DFT results

monoclinic gallium(III) oxide, Li_Ga-N_O pair, charge +2, spin 1/2, on the Ga site with 4 O at a mean 1.84 Å and the O site with 3 Ga at a mean 1.87 Å, about C1 symmetry, nucleus: Ga with 3 O at 1.80 to 1.86 Å and 1 N at 2.06 Å, 2.06 Å from the atom with the most spin by DFT-HSE06 → quadrupole coupling eQVzz/h of ⁶⁹Ga 63.8 MHz, field-gradient asymmetry η 0.50, net spin on the atom (in its Voronoi cell) 0.006 electrons, net p spin on the atom (in its PAW sphere) 0.001 electrons, net d spin on the atom (in its PAW sphere) 0.007 electrons
α-gallium(III) nitride, B_Ga-Ga_i pair, charge 0, spin 1/2, about Cs symmetry, nucleus: Ga with 4 N at 1.97 to 2.01 Å, 2.5 Å from the atom with the most spin by PBEsol on HSE06 geometries → quadrupole coupling eQVzz/h of ⁶⁹Ga 10.5 MHz, net spin on the atom (in its Voronoi cell) 0.016 electrons